First-principles data

Within DFT-r2SCAN, YIn2F4 in #139 is found to have a volume of 24.2 Å³/atom.
Within r2SCAN shifted to the HSE06 gap, CsTaV2O8 in #11 is found to have a refractive index at 589 nm (at 28° from c) of 2.00, a refractive index at 589 nm (along b) of 2.01 and a refractive index at 589 nm (at 44° from a) of 2.04.
Within r2SCAN+SOC, RbLiPbCl4 in #11 is found to have a valence spin splitting of 0.00 meV, a valence spin splitting coefficient α of 0.00 eV Å, a conduction spin splitting of 0.00 meV and a conduction spin splitting coefficient α of 0.00 eV Å.
RaPb4S5 in #71 was studied in DFT-HSE06, where its computed least direct gap equals 1.67 eV, its computed band gap with spin-orbit coupling equals 0.99 eV and its computed least direct gap with spin-orbit coupling equals 1.03 eV.
LaNb2Ru2 in #139 was studied in DFT-r2SCAN, where its electrons per atom (filled shells, Ru 4d) equals 7.3 and its band centre from the Fermi level (filled shells, Ru 4d) equals -2.58 eV.
Within r2SCAN+rVV10, Sr3InP3 in #64 is found to have an energy above hull of 48 meV/atom, a cohesive energy of 3.85 eV/atom and a density of 3.95 g/cm³. In the lab, Sr3InP3 (orthorhombic, Pnma) shows a density of 4.06 g/cm³ (X-ray density).
Within DFT-r2SCAN, TaFeSi in Pnma is found to have a field gradient Vzz (Si) of 0.47 ×10²¹ V/m² and a field gradient's asymmetry (Si) of 0.84.
Sc4IrPd2Sn in #166 was studied in DFT-r2SCAN, where its unscreened plasma energy of free electrons equals 4.04 eV, its least unscreened plasma energy over polarisations equals 3.34 eV, its lowest plasmon equals 12.97 eV, its plasmonic quality −ε1/ε2 at 633 nm equals 0.18, its sunlight absorbed by an opaque piece equals 44 % and its daylight through a 10 nm film equals 41 %.